First-principles data

1. Si dangling bond (backed by two O and one Si) with P in place of the Si near the interface of SiO2 on Si(111), d$_{int}$ = 1.4 Å (in a-SiO$_2$, from interface #1): HISS (remark: one site in one model; not checked against measurements) passivation reaction energy (negative if exothermic) exchanging atoms with black P and Si (Fermi level at mid-gap of Si) 0.72 eV